| formula | space group | lab value | functional | shear modulus G [GPa] | Young's modulus [GPa] |
|---|---|---|---|---|---|
| orthorhombic HfGeSi | Cmcm | - | r2SCAN+rVV10 | 90 | 219 |
| tetragonal Mn4CaO5 | I4/m | - | r2SCAN+U | 72 | 186 |
| tetragonal VOCl (vanadium(III) oxychloride) | I4/m | - | r2SCAN+U | 36 | 91 |
| monoclinic CsSi8H | P2_1/m | - | r2SCAN | 38 | 91 |
| monoclinic Si2CN4 | Cc | - | r2SCAN+rVV10 | 45 | 109 |
| AcTe | Pm-3m | - | r2SCAN | 32 | 81 |
| LaMg5Sb9Se9S11 | P1 | - | r2SCAN | 12 | 31 |
| ferroelectric orthorhombic zirconia | - | ZrO2 (baddeleyite, P21/c): shear modulus = 97 GPa; ZrO2 (phase not stated): Young's modulus = 210 GPa (approximate) | r2SCAN | 107 | 273 |
| CuHg3O4 | C2/c | - | r2SCAN+U | 24 | 66 |
| orthorhombic IrRh4Sr2B4 | Fmmm | - | r2SCAN | 92 | 235 |
| monoclinic ZrSe2S | P2_1/m | - | r2SCAN+rVV10 | 24 | 59 |
| monoclinic HfBi2O4Se | P2_1/c | - | r2SCAN+rVV10 | 51 | 133 |
| trigonal NbBe11LiO13 | P3m1 | - | r2SCAN | 155 | 374 |
| orthorhombic CoMn3B4 | Imm2 | - | r2SCAN | 181 | 438 |
| trigonal In7YN8 | P3m1 | - | r2SCAN+rVV10 | 49 | 132 |
| LaCuPO | P4/nmm | - | r2SCAN+rVV10 | 52 | 131 |